Bromine interstitial migration in tetragonal titanium aluminum nitride (TiAlN2) (I4_1/amd) (kick-out configuration with Br in place of N at the energy minimum, transport in the fastest direction, lying within the (001) plane) was studied in RPBE + harmonic transition-state theory on rescaled r²SCAN geometries and vibrations (remark: not checked against measurements; the small cell strains the interstitial, raising its energy; the small cell strains the saddle, raising its energy; one saddle of the network is mostly a move of host atoms, with an assumed prefactor; a lower path may have been missed; most of the impurity would be trapped at vacancies, so a measured diffusivity would be lower), where its common logarithm of the diffusion constant in m² s⁻¹ at 100 °C equals -56.9, its common logarithm of the diffusion constant in m² s⁻¹ at 400 °C equals -34.9, its common logarithm of the diffusion constant in m² s⁻¹ at 800 °C equals -24.8, its apparent activation energy of the diffusion coefficient at 400 °C equals 3.65 eV and its base-10 logarithm of the Arrhenius prefactor for diffusion in m²/s at 400 °C equals -7.6.

the gas-phase addition reaction Rh[MeC(NMe)2](CO) + SiH2Cl2 → RhH[MeC(NMe)2](SiHCl2)(CO) (Me-amd: N,N'-dimethylacetamidinate) was studied in ωB97X-D3(BJ), where its net atomic charge of Rh in the product from Hirshfeld population analysis equals 0.26 e.

The (C_N–O_N) defect complex in AlN (aluminum nitride) (charge -1, spin 1/2, about Cs symmetry, nucleus: N with 4 Al at 1.86 to 1.91 Å, 1.9 Å from the atom with the most spin, mean of 2 alike) was studied in r²SCAN on HSE06 geometries (remark: this charge is never the stable one), where its quadrupolar coupling constant C_Q for nitrogen-14 equals 0.28 MHz and its Voronoi spin population of the atom equals 0.053 electrons.

manganese cluster (n = 2) on a bare InP(110) substrate (best structure from the search, no reaction with the substrate) was studied in r²SCAN+rVV10 (remark: this method missed its lab check; an atom lies within the surface; a much lower form may have been missed; rests on an intact structure that is metastable against reacting with the surface; the heaped form may be barely stable, or a saddle), where its energy released per atom on forming the adsorbed cluster from free gas-phase atoms (positive if exothermic) equals 2.60 eV.

the gas-phase ligand exchange PtH2(MeCp)(CH3) + SiH4 → PtH3(MeCp) + SiH3CH3 was studied in PW6B95-D3(BJ)//ωB97X-D3(BJ) (remark: not checked against measurements), where its enthalpy change from reactants to products at 298 K equals -61.5 kJ mol⁻¹.

Within r²SCAN, a free-standing 1.19 nm thick (111) film of Au (Fm-3m) (5 atomic layers, with 6.8 N atoms/nm² adsorbed in an ordered layer on the top face, 300 K, current along [1-21]) (remark: not checked against measurements; the adsorbed layer is unstable against desorbing as molecules) is found to have a ballistic electrical conductance per unit width with a rigid -0.2 eV shift of the Fermi level of 10.0 G₀/nm, a ballistic electrical conductance per unit width with a rigid -0.1 eV shift of the Fermi level of 9.62 G₀/nm, a ballistic electrical conductance per unit width with a rigid +0.1 eV shift of the Fermi level of 8.32 G₀/nm and a ballistic electrical conductance per unit width with a rigid +0.2 eV shift of the Fermi level of 7.88 G₀/nm.

A Ga atom (bonded to 4 O; 3.61 Å from the defect) at interstitial H (charge -1; as a hydroxyl; nearest metals Zn at 2.5 Å, Ga at 2.5 Å, Ga at 2.5 Å, Ga at 2.6 Å and Ga at 2.8 Å) in amorphous Ga-Zn oxide (Ga:Zn = 5:1) was studied in r²SCAN (remark: such values missed their lab check; a learned potential made the glass; metals trap two of the electrons; includes a lasting rearrangement of the glass), where its ⁷¹Ga quadrupole coupling C_Q (eQV_zz/h) equals -9.7 MHz and its asymmetry η_Q of the quadrupole coupling tensor equals 0.82.

Within DD-PBE0 on HSE06 geometries, Ti on Hf's site next to Zr on Hf's site in monoclinic HfO2 (P21/c) (charge -2, spin 1, about C1 symmetry, nucleus: Hf with 7 O at 2.05 to 2.25 Å, 4.02 Å from the atom with the most spin) (remark: hardly checked against measurements for such a metal; the isotropic part lacks core polarization) is found to have a ¹⁷⁷Hf Fermi contact hyperfine interaction of 2.31 MHz and an axial part (A∥ − A_iso)/2 of the ¹⁷⁷Hf hyperfine tensor of 0.19 MHz.

cubic CdTe (cadmium telluride) (F-43m) (under (110)[001] shear, all other stress components relaxed) was studied in r²SCAN (remark: past the peak, where the crystal may have given way), where its shear-induced dilatation at 25.8% shear strain equals -12.4 %.

Within HSE, Rh_i in β-silicon nitride (charge +2, spin 1/2, about Ci symmetry, nucleus: N with 3 Si at 1.75 to 1.76 Å and 1 Rh at 2.49 Å, 2.49 Å from the atom with the most spin, mean of 2 alike) is found to have an isotropic hyperfine parameter A_iso of ¹⁴N of 16.2 MHz, a dipolar hyperfine coupling T of ¹⁴N (A∥ = A_iso + 2T) of 5.38 MHz, a quadrupolar coupling constant C_Q for nitrogen-14 of -1.26 MHz, an asymmetry of the EFG tensor of 0.27, a Voronoi spin population of the atom of 0.095 electrons and a local s-channel spin population (PAW-sphere projection) of 0.006 electrons.

The (Au_Si–Ge_Si) defect complex in Si (silicon) (charge 0, spin 3/2, about C3v symmetry, nucleus: Si with 4 Si at 2.35 to 2.36 Å, 6.02 Å from the atom with the most spin, mean of 3 alike) was studied in HSE (remark: the ground state is unsure; the isotropic part lacks core polarization), where its weakest principal silicon-29 hyperfine coupling equals -5.42 MHz, its ²⁹Si principal hyperfine coupling constant (intermediate in magnitude) equals -5.59 MHz and its ²⁹Si HF tensor principal value A_ii (largest in magnitude) equals -9.92 MHz.

the first intermediate in Mo–O bond rupture by aqueous HF2⁻ attack on a MoO2(OH)–OMoO2OH cluster representing MoO3 (4 further explicit waters, etchant at 1 mol/L, a path on which the metal first binds the new group; at this point: with the bond whole and a new group other than water on the metal) was studied in B3LYP-D4/C-PCM, where its Mo(central)–O(leaving) bond length equals 1.921 Å, its molybdenum–fluorine distance in the new bond equals 1.929 Å and its angle subtended at the central atom by the added group and the leaving group equals 154 degrees.

Within rev-vdW-DF2//r²SCAN+rVV10, the reaction CuCl(PMe3)* + H* (on O) → Cu vacancy holding 1 H + CuCl(PMe3)(g) at a top Cu atom (originally bonded to 1 O) on clean Cu2O(111) slab (in-plane supercell area: 1.24 nm2) (remark: not checked against measurements; a state may be metastable; its electronic state is in doubt) is found to have a desorption energy (E_des) of the etch product of 2.28 eV.

Within DD-PBE0 on HSE06 geometries, the (F_O–H_i) defect complex in cubic yttrium(III) oxide (Ia-3) (charge -1, spin 1/2, about C1 symmetry, nucleus: Y with 5 O at 2.20 to 2.34 Å and 1 F at 2.35 Å, with the most spin) (remark: hardly checked against measurements for such a metal; the orbital term is left out, and may be large; the isotropic part lacks core polarization) is found to have a ⁸⁹Y Fermi contact coupling a_iso of -54.0 MHz and an Y-89 axial HFCC b (A∥ = a_iso + 2b) of -2.70 MHz.

the gas-phase formation of Si(CH3)3(OCH2CH3) and CH4 from Si(CH3)4 and CH3CH2OH by protonolysis was studied in transition-state theory with Eckart tunneling on ωB97M-V//ωB97X-D3(BJ) (remark: this method missed its lab check on rates), where its log₁₀ of the rate coefficient in cm³ molecule⁻¹ s⁻¹ at 100 °C in the high-pressure limit equals -40.1, its log₁₀ of the rate coefficient in cm³ molecule⁻¹ s⁻¹ at 200 °C in the high-pressure limit equals -34.7, its log₁₀ of the rate coefficient in cm³ molecule⁻¹ s⁻¹ at 300 °C in the high-pressure limit equals -31.1 and its log₁₀ of the rate coefficient in cm³ molecule⁻¹ s⁻¹ at 400 °C in the high-pressure limit equals -28.6.

Within r²SCAN on r²SCAN+rVV10 geometries, an O atom (in C6H15O3Ti; bonded to C and Ti, and to Ga of the surface) of the adsorbed product of the step O-Ti(OiPr)3* + H2O → O-Ti(OH)(OiPr)2* + iPrOH (earlier: Ti(OiPr)4 binds at O-H and loses OiPr as iPrOH) on a-InGaZnO4 with OH coverage of 6.9 nm⁻² (adsorbed at an areal density of 0.86/nm²) (remark: one small patch, and a learned potential made the glass; the surface is metastable, as it has a lower form; the product may have lower forms) is found to have a ground-state Bader charge of O of -1.22 e, a Bader charge on O in the core-hole state, including the charge of the hole of -0.73 e and a Bader electrons gained by the adsorbate upon core-hole creation (overestimates the charge transfer) of 0.24.

Within r²SCAN, c-ZnS:I (F-43m) with I_S on 6.25% of S sites, 1.6×10²¹ cm⁻³ (neutral dopants in a periodic supercell, undoped r2SCAN lattice parameters) (remark: not checked against measurements; rough, as the carriers share unlike valleys) is found to have a mean lattice strain Δa/a on cell relaxation of 1.206 %, a linear lattice strain per unit dopant concentration of 7.56 Å^3 and a calculated lattice-strain contribution to the doping-induced band gap change of -0.168 eV.

Within optB86b-vdW on r²SCAN geometries, Cr_i in hexagonal TaN (tantalum mononitride) (P-6m2) (remark: not checked against measurements) is found to have an E_sol(Cr) vs. bulk Cr of 8.46 eV.

Within r²SCAN, an O atom (bonded to 2 In and 2 Ga; 3.75 Å from the defect) at an O vacancy (charge +2; the missing O was bonded to 1 In and 3 Ga; nearest metals In at 2.0 Å, Ga at 2.3 Å, Ga at 2.3 Å, Ga at 2.6 Å and Ga at 3.4 Å) in amorphous InGaZnO_x (In/Ga/Zn molar ratio 1/2/1) (remark: such values missed their lab check; a learned potential made the glass; includes a lasting rearrangement of the glass) is found to have a ¹⁷O quadrupole coupling C_Q (eQV_zz/h) of 2.28 MHz and an asymmetry η_Q of the quadrupole coupling tensor of 0.39.

Within LDA on r²SCAN+rVV10 geometries, a ferroelectric o-phase (Pca21) Hf0.5Zr0.5O2 (001) layer between two grounded Ti-terminated TiN (111) contacts (t = 8 cation layers, ordered alloy, B1 TiN strain-matched to the film, abrupt monodomain model, P = 0 for cubic fluorite, 1/2 excess H per outermost cation at the top interface, P pointing from top to bottom) (remark: not checked against measurements; the film became distorted at an interface; the reference film became distorted at an interface; includes any change in the interface's reconstruction) is found to have a H uptake energy of the interface relative to the stoichiometric interface and H2 at 0 K, uncorrected of -0.88 eV per H added.

Within DD-r²SCAN, Ta_Al in α-aluminium oxide (R-3c) (spin magnetic moments of 2 and 3 μB in charge states 0 and -1, respectively) is found to have a mass-weighted lattice relaxation ΔQ between the 0 and -1 charge states of 1.02 amu^½ Å and a maximum displacement of any atom between the q = 0 and q = -1 geometries of 0.07 Å.

Within LAK on r²SCAN geometries, Cl-substituted In2O3 (Ia-3, 1.04% of O atoms replaced, dopant density 4.8×10²⁰ cm⁻³) (periodic neutral impurities, r2SCAN lattice of the undoped host, spin-orbit coupling neglected) (remark: not checked against measurements) is found to have a zone-folding-corrected Fermi velocity ratio v_F(doped)/v_F(undoped band) of 1, a Bloch spectral weight of the unfolded band at the Fermi level E_F of 99 %, a chlorine admixture in the band at the Fermi energy of 0.4 % and a projection of the pristine host band onto the atom the dopant replaces, at the Fermi surface of 0.4 %.

SiH3(NiPr2) adsorbed on Si0.5Ge0.5(100) with OH on the Si and H on the Ge of each dimer, on alternate sides of the row (0.82 intact molecules per nm²) was studied in r²SCAN+rVV10 (remark: one random arrangement of the alloy), where its smallest H-acceptor separation among surface-donated O-H···N hydrogen bonds equals 1.69 Å, its largest Si-N bond length change, adsorbed minus free molecule equals 0.046 Å, its largest C-N bond length change, adsorbed minus free molecule equals 0.024 Å and its largest Si-H bond length change, adsorbed minus free molecule equals -0.012 Å.

Al on Nb's site in B-Nb2O5 (C2/c) was studied in r²SCAN, where its Al off-site displacement, q = 0 equals 0.24 Å.

Within r²SCAN+rVV10, Ge(110)–H (one H per surface Ge) after uptake of 4.4 O per nm² (in-plane supercell area: 1.36 nm2) (remark: from a provisional projection) is found to have an average O–Ge ICOHP of added O atoms bonded to 1 Ge and 1 H of -6.93 eV, a mean oxygen–germanium bond order ICOBI for newly added oxygen bonded to 1 germanium and 1 hydrogen of 0.80, a mean ICOHP of the O–H bonds of added O with 1 Ge and 1 H neighbors of -9.16 eV and a mean H–O bond order ICOBI for added O bonded to 1 Ge and 1 H of 0.72.

The band of the umbrella of CH3 bonded to C (2 modes per cell) at the reacting site after the step AlMe2(OiPr) → AlMe(OiPr)* + Me* on clean (110) surface of molybdenum (slab model with a cell area of 1.1 nm²) was studied in r²SCAN+rVV10 (remark: such values missed their lab check in r2SCAN+rVV10; the product may have lower forms), where its intensity-weighted mean harmonic frequency equals 1392 cm-1.

Within r²SCAN, a Ga atom (with a share of the trapped electrons; neighbours O at 1.89, 2.03, 2.04 and 2.10 Å; nearest metal Ga at 2.42 Å; 3.63 Å from the defect) at an O vacancy holding one H (charge -1; as H on metal; the missing O was bonded to 3 Ga; nearest metals Ga at 1.9 Å, Ga at 2.0 Å, Ga at 2.2 Å, Ga at 3.0 Å and Ga at 3.2 Å) in Ga2O3 with an amorphous structure (remark: not checked against measurements; a learned potential made the glass; metals trap two of the electrons; without the cell's charged background, about 0.2 eV higher per unit of positive charge; with the core hole its sign may differ) is found to have an initial-state ΔBE(Ga 1s) vs. the Ga mean in the defect-free film of -0.56 eV and a change in the atom's initial-state Ga 1s binding energy on introducing the defect of -0.52 eV.

Within HSE06 ΔSCF on r²SCAN+rVV10 geometries, an F atom (in F5Mo; bonded to Mo; one of 3 alike) of reacted MoF6 (split into F5MoO (with O from the slab, on Zn) and F (on Zn)) on fluorinated wurtzite ZnO(10-10), with 11.9 F per nm² (coverage 0.75 per nm²) (remark: its lab check passed, but had no case like this; the surface is metastable, as it has a lower form; other products may be lower; less sure, as electrons probably drifted into a level that the hole pulls down) is found to have a F 1s core-level binding energy (CLBE, from the surface's pre-adsorption vacuum level, aligned to one measured peak) of 692.13 eV.

Within r²SCAN, HfO2 (polar orthorhombic, No. 29) doped with Ga and V on 9.38% and 9.38% of the cation sites respectively (relaxed lattice parameters and positions (zero stress), one Hf26Ga3V3O64 SQS, no configurational averaging) (remark: not checked against measurements; uncertain, as one strain is very soft) is found to have a polycrystalline bulk modulus in the Hill approximation of 80 GPa and a Hill shear modulus, G_H of 47 GPa.

Within r²SCAN-D4/SMD//B3LYP-D4, the aqueous oxidation of the Si-H bond of Si(SiH3)2F-H (a cluster model of silicon) by H2O2 with F⁻ (3 further explicit waters, etchant at 1 mol/L, its parts already together, multistep oxidation) (remark: this method missed its lab check; the change with temperature is unreliable) is found to have a log10 of the per-bond transition state theory rate in s⁻¹ at 80 °C with 1 M preformed etchant complex of 7.0.

Within BEEF-vdW on rev-vdW-DF2 geometries, an ordered monolayer of the sulfonic acid C6H6O3S (R-SO3H → RSO3* + H*, R = phenyl, H* on a surface anion) on uncovered (110) surface of SnO2 with the rutile structure (2-molecule cell, 3.11 molecules/nm²) (remark: not checked against measurements; sensitive to the slab's thickness) is found to have an average reaction energy per adsorbate (uncoated surface and gas as reference, negative = favourable) of -2.46 eV.

the reaction SiH2Cl2* → SiHCl2* + H* on Si-terminated MnP-type RhSi(011) (axes b < a < c) precovered with 4.4 CH2CHCH2 per nm² (periodic surface cell of 1.58 square nanometres) was studied in rev-vdW-DF2 (remark: this method missed its lab check on clean surfaces' barriers; the layer rearranges into a higher form than its reference, and a lower one may exist; DFT didn't follow the whole path), where its intrinsic activation energy of the surface step, from the adsorbed reactant equals 1.19 eV, its E_a,rev (from separately adsorbed products) equals 1.63 eV, its E_a,app (from the gas-phase reactant) equals 0.82 eV and its E_TS(covered) − E_TS(clean), both relative to the gas phase equals 1.30 eV.